[r2SCAN] ordered HgSe₀.₁₂₅Te₀.₈₇₅ (space group Pmm2): lattice parameter a = 4.625 Å, cell parameter along the b axis = 9.252 Å, lattice constant c = 12.99 Å, mass per unit volume = 7.696 g/cm³, mean NN distance = 2.804 Å
[PBEsol] Ba3ZrTi2O9 (space group Cmmm), at 6 GPa: harmonic average of the effective mass of holes over crystal directions = 1.256 m₀
[HISS] NiCuO₂ (space group Pmmm), ε_[010] = +1%, uniaxial: N(E) within ~0.4 eV of EF = 0.204 states/eV per atom
[HSE06] Ru₁₂Mo (space group Im3̄), (001) biaxial strain, ε = +1.5%: N(E) within ~0.4 eV of EF = 0.857 states/eV per atom
[MACE-MPA-0 (machine-learned potential)] Sn₃Cu₇Co₂ (space group Imm2): G_Hill = 41.47 GPa, Hill-averaged Young's modulus = 112.1 GPa, isotropic Poisson ratio (VRH) = 0.352, speed of sound (longitudinal, polycrystalline) = 4.456 km/s, polycrystalline transverse sound velocity = 2.131 km/s, elastic Debye temperature θD = 296.6 K
[WC] CoTaSi (space group F4̄3m), in the WCoSi lattice: calculated minimum vertical band gap = 1.591 eV
[BEEF-vdW] Ni2AgAl4 (space group R3m): N(E) within ~0.2 eV of EF = 0.447 states/eV per atom
[HSE06] alpha-AgGaO2 (space group R-3m), +0.75% biaxial strain in the (0001) plane: calculated minimum vertical band gap = 3.454 eV, ΔE vs. the undeformed cell = 1.161 meV/atom, half-trace of the in-plane stress tensor (compression negative) = 2.267 GPa [measured: unstrained AgGaO2 (β, cristobalite structure, Pna21): band gap 2.18 eV]